DFT results

According to MACE-MPA-0 (machine-learned potential), In<sub>2</sub>PBi [I-42d] has a V/N of 32.4 Å^3/atom.
At the DFT-r2SCAN level, CaAg<sub>2</sub>As<sub>2</sub> [P-3m1] shows a V/N of 22.2 Å^3/atom.
At the AM05 level, TaNbAsP [Imm2] shows a computed bandgap of 0.00 eV.
According to PET-MAD-S 1.6 (machine-learned potential), Zn<sub>2</sub>GaPN<sub>4</sub> [I-4] (+3% biaxial strain in (001), no Poisson relaxation) (remark: without LO-TO splitting) has a maximum zone-center phonon frequency (no LO-TO splitting) of 814 cm-1.
According to QSGW, CsTiO<sub>6</sub>Br [P312] has a computed bandgap of 4.54 eV.
At the PBEsol+SOC level, AuZn<sub>5</sub> [P-62m] ((0001) in-plane biaxial strain of -0.5%) shows a density of states N(E) averaged over approximately E<sub>F</sub> ± 0.2 eV of 0.180 states/eV per atom.
At the DFT-PBEsol level, CuCo<sub>2</sub>Ni<sub>2</sub> [C2/m] shows a net magnetic moment μ of 0.85 μ_B/atom.
At the Stillinger-Weber (force field) level, HgCd<sub>5</sub>S<sub>3</sub>Se<sub>3</sub> [P3m1] (remark: without LO-TO splitting) shows a maximum zone-center phonon frequency (no LO-TO splitting) of 366 cm-1.